{"compound": "Sc3Sb2", "space_group": "R-3m", "method": "PET-OMAD-S (machine-learned potential)", "C44 [GPa]": 42.48, "Poisson's ratio (Hill)": 0.240, "aggregate compressional wave velocity VP [km/s]": 4.413, "transverse wave speed cT in a polycrystalline solid [km/s]": 2.581, "θD from elastic constants [K]": 292.6}
{"compound": "RbKZn2As2", "space_group": "P-3m1", "method": "PET-OMat-S (machine-learned potential)", "C44 [GPa]": 13.08, "Poisson's ratio (Hill)": 0.197, "aggregate compressional wave velocity VP [km/s]": 3.890, "transverse wave speed cT in a polycrystalline solid [km/s]": 2.390, "θD from elastic constants [K]": 257.1}
{"compound": "Cd2Al2O5", "space_group": "R3m", "method": "MACE-MPA-0 (machine-learned potential)", "C44 [GPa]": 26.64, "Poisson's ratio (Hill)": 0.393, "aggregate compressional wave velocity VP [km/s]": 5.706, "transverse wave speed cT in a polycrystalline solid [km/s]": 2.397, "θD from elastic constants [K]": 351.5}
{"compound": "Ti3PdAg2", "space_group": "P4/mmm", "method": "PET-OMat-S (machine-learned potential)", "C44 [GPa]": 65.94, "Poisson's ratio (Hill)": 0.342, "aggregate compressional wave velocity VP [km/s]": 4.620, "transverse wave speed cT in a polycrystalline solid [km/s]": 2.263, "θD from elastic constants [K]": 296.1}
{"compound": "WCuNi2", "space_group": "I-4m2", "method": "MACE-MPA-0 (machine-learned potential)", "C44 [GPa]": 126.2, "Poisson's ratio (Hill)": 0.330, "aggregate compressional wave velocity VP [km/s]": 5.274, "transverse wave speed cT in a polycrystalline solid [km/s]": 2.659, "θD from elastic constants [K]": 385.1}
{"compound": "ScInAl2N4", "space_group": "P-4m2", "method": "SevenNet-0 (machine-learned potential)", "C44 [GPa]": 92.75, "Poisson's ratio (Hill)": 0.313, "aggregate compressional wave velocity VP [km/s]": 7.742, "transverse wave speed cT in a polycrystalline solid [km/s]": 4.038, "θD from elastic constants [K]": 573.5}
{"compound": "PbCdSTe", "space_group": "R3m", "method": "PET-MAD-S 1.6 (machine-learned potential)", "C44 [GPa]": 11.80, "Poisson's ratio (Hill)": 0.397, "aggregate compressional wave velocity VP [km/s]": 2.222, "transverse wave speed cT in a polycrystalline solid [km/s]": 0.918, "θD from elastic constants [K]": 96.40}
{"compound": "SrMgPd2", "space_group": "R-3m", "method": "MACE-MPA-0 (machine-learned potential)", "C44 [GPa]": 19.34, "Poisson's ratio (Hill)": 0.281, "aggregate compressional wave velocity VP [km/s]": 3.682, "transverse wave speed cT in a polycrystalline solid [km/s]": 2.032, "θD from elastic constants [K]": 234.6}
{"compound": "L12 TiNi3", "method": "hybrid DFT (HSE06)", "C44 [GPa]": 128.7, "Poisson's ratio (Hill)": 0.287, "aggregate compressional wave velocity VP [km/s]": 6.555, "transverse wave speed cT in a polycrystalline solid [km/s]": 3.580, "θD from elastic constants [K]": 529.2}
{"compound": "ScAgCd2", "space_group": "Fm-3m", "method": "hybrid DFT (HSE06)", "C44 [GPa]": 58.60, "Poisson's ratio (Hill)": 0.342}
{"compound": "Cu2CdSiS4", "space_group": "I-42m", "method": "MACE-MPA-0+D3(BJ) (machine-learned potential)", "C44 [GPa]": 36.62, "Poisson's ratio (Hill)": 0.355, "aggregate compressional wave velocity VP [km/s]": 5.103, "transverse wave speed cT in a polycrystalline solid [km/s]": 2.417, "θD from elastic constants [K]": 304.3}
{"compound": "Sc2NO", "space_group": "R-3m", "method": "MACE-MPA-0 (machine-learned potential)", "C44 [GPa]": 121.3, "Poisson's ratio (Hill)": 0.215, "aggregate compressional wave velocity VP [km/s]": 8.633, "transverse wave speed cT in a polycrystalline solid [km/s]": 5.203, "θD from elastic constants [K]": 763.0}
{"compound": "Sc2AuAg", "space_group": "P4/mmm", "method": "MACE-MPA-0 (machine-learned potential)", "C44 [GPa]": 45.90, "Poisson's ratio (Hill)": 0.297, "aggregate compressional wave velocity VP [km/s]": 3.944, "transverse wave speed cT in a polycrystalline solid [km/s]": 2.119, "θD from elastic constants [K]": 259.0}
{"compound": "BaRu2O6", "space_group": "P-31m", "method": "SevenNet-l3i5 (machine-learned potential)", "C44 [GPa]": 26.96, "Poisson's ratio (Hill)": 0.340, "aggregate compressional wave velocity VP [km/s]": 4.816, "transverse wave speed cT in a polycrystalline solid [km/s]": 2.373, "θD from elastic constants [K]": 320.1}
{"compound": "Sr2Pb", "space_group": "Fm-3m", "method": "DFT (PBEsol)", "C44 [GPa]": 12.66, "Poisson's ratio (Hill)": 0.246, "aggregate compressional wave velocity VP [km/s]": 3.008, "transverse wave speed cT in a polycrystalline solid [km/s]": 1.745, "θD from elastic constants [K]": 165.3}
{"compound": "TaCuCo4", "space_group": "F-43m", "method": "DFT (PBEsol)", "C44 [GPa]": 110.6, "maximum spin magnetic moment on a single atom [Bohr magnetons]": 0.772, "Poisson's ratio (Hill)": 0.314, "aggregate compressional wave velocity VP [km/s]": 5.748, "transverse wave speed cT in a polycrystalline solid [km/s]": 2.993, "θD from elastic constants [K]": 441.4}
{"compound": "Mg3Sc3Cu2", "space_group": "P-62m", "method": "PET-OMat-S (machine-learned potential)", "C44 [GPa]": 31.24, "Poisson's ratio (Hill)": 0.301, "aggregate compressional wave velocity VP [km/s]": 5.250, "transverse wave speed cT in a polycrystalline solid [km/s]": 2.800, "θD from elastic constants [K]": 341.8}
{"compound": "Na3TiF7", "space_group": "R3m", "method": "DFT (PBEsol)", "C44 [GPa]": 25.77, "maximum zone-centre vibrational frequency of the computational cell [cm⁻¹]": 544.7, "Poisson's ratio (Hill)": 0.381, "aggregate compressional wave velocity VP [km/s]": 4.269, "transverse wave speed cT in a polycrystalline solid [km/s]": 1.875, "θD from elastic constants [K]": 268.3}
{"compound": "YGe2TaO8", "space_group": "I-4", "method": "PET-MAD-S 1.6 (machine-learned potential)", "C44 [GPa]": 69.03, "Poisson's ratio (Hill)": 0.314, "aggregate compressional wave velocity VP [km/s]": 6.841, "transverse wave speed cT in a polycrystalline solid [km/s]": 3.561, "θD from elastic constants [K]": 540.6}
{"compound": "ZrTiMo", "space_group": "P3m1", "method": "PET-OMAD-S (machine-learned potential)", "C44 [GPa]": 51.44, "Poisson's ratio (Hill)": 0.392, "aggregate compressional wave velocity VP [km/s]": 4.727, "transverse wave speed cT in a polycrystalline solid [km/s]": 1.990, "θD from elastic constants [K]": 258.7}
{"compound": "Zr2Cu2GeSiSb2", "space_group": "P-4m2", "method": "PET-MAD-S 1.6 (machine-learned potential)", "C44 [GPa]": 40.00, "Poisson's ratio (Hill)": 0.302, "aggregate compressional wave velocity VP [km/s]": 4.839, "transverse wave speed cT in a polycrystalline solid [km/s]": 2.577, "θD from elastic constants [K]": 324.1}
{"compound": "Y5Te", "space_group": "P4/mmm", "method": "PET-OMat-S (machine-learned potential)", "C44 [GPa]": 30.28, "Poisson's ratio (Hill)": 0.290, "aggregate compressional wave velocity VP [km/s]": 3.693, "transverse wave speed cT in a polycrystalline solid [km/s]": 2.008, "θD from elastic constants [K]": 212.5}
{"compound": "In2Ga3N4Sb", "space_group": "R3m", "method": "PET-MAD-S 1.6 (machine-learned potential)", "C44 [GPa]": 8.82, "Poisson's ratio (Hill)": 0.337}
{"compound": "La2AuCu", "space_group": "Fm-3m", "method": "hybrid DFT (HSE06)", "C44 [GPa]": 21.96, "Poisson's ratio (Hill)": 0.338, "aggregate compressional wave velocity VP [km/s]": 3.241, "transverse wave speed cT in a polycrystalline solid [km/s]": 1.603, "θD from elastic constants [K]": 180.4}
{"compound": "HfTa3Ga2N2", "space_group": "P3m1", "method": "SevenNet-0 (machine-learned potential)", "remark": "doubtful: it relaxed to a cell whose proportions differ from the given one's by over 8%", "C44 [GPa]": 60.94, "Poisson's ratio (Hill)": 0.370, "aggregate compressional wave velocity VP [km/s]": 4.528, "transverse wave speed cT in a polycrystalline solid [km/s]": 2.054, "θD from elastic constants [K]": 283.1}
{"compound": "Ga2AsSb", "space_group": "P3m1", "method": "DFT (PBEsol)", "C44 [GPa]": 27.75, "Poisson's ratio (Hill)": 0.259, "empirical Vickers hardness estimate [GPa]": 5.045, "aggregate compressional wave velocity VP [km/s]": 4.342, "transverse wave speed cT in a polycrystalline solid [km/s]": 2.475, "θD from elastic constants [K]": 277.9}
{"compound": "In2Ni2Te", "space_group": "P-6m2", "method": "PET-OMat-S (machine-learned potential)", "C44 [GPa]": 8.53, "Poisson's ratio (Hill)": 0.390, "aggregate compressional wave velocity VP [km/s]": 3.636, "transverse wave speed cT in a polycrystalline solid [km/s]": 1.544, "θD from elastic constants [K]": 189.6}
{"compound": "NaErO2", "space_group": "I4_1/amd", "method": "SevenNet-l3i5 (machine-learned potential)", "C44 [GPa]": 61.97, "Poisson's ratio (Hill)": 0.252, "aggregate compressional wave velocity VP [km/s]": 5.210, "transverse wave speed cT in a polycrystalline solid [km/s]": 3.000, "θD from elastic constants [K]": 416.4}
{"compound": "In2GaAlSb4", "space_group": "I-4", "method": "PET-OMat-S+D3(BJ) (machine-learned potential)", "C44 [GPa]": 29.79, "maximum zone-centre vibrational frequency of the computational cell [cm⁻¹]": 308.1, "Poisson's ratio (Hill)": 0.291, "empirical Vickers hardness estimate [GPa]": 3.386, "aggregate compressional wave velocity VP [km/s]": 3.785, "transverse wave speed cT in a polycrystalline solid [km/s]": 2.056}
{"compound": "lithium thioindate", "space_group": "P-4m2", "method": "PET-MAD-S 1.6+D3(BJ) (machine-learned potential)", "C44 [GPa]": 24.62, "Poisson's ratio (Hill)": 0.319, "aggregate compressional wave velocity VP [km/s]": 4.472, "transverse wave speed cT in a polycrystalline solid [km/s]": 2.304, "θD from elastic constants [K]": 273.3}
{"compound": "Rb2CdZnSb2", "space_group": "P-6m2", "method": "PET-MAD-S 1.6+D3(BJ) (machine-learned potential)", "C44 [GPa]": 14.30, "Poisson's ratio (Hill)": 0.216, "aggregate compressional wave velocity VP [km/s]": 3.309, "transverse wave speed cT in a polycrystalline solid [km/s]": 1.991, "θD from elastic constants [K]": 201.7}
{"compound": "PdAgC2", "space_group": "P6_3/mmc", "method": "MACE-MPA-0 (machine-learned potential)", "remark": "doubtful: it relaxed to a cell whose proportions differ from the given one's by over 8%", "C44 [GPa]": 16.70, "Poisson's ratio (Hill)": 0.414, "aggregate compressional wave velocity VP [km/s]": 4.031, "transverse wave speed cT in a polycrystalline solid [km/s]": 1.542, "θD from elastic constants [K]": 217.8}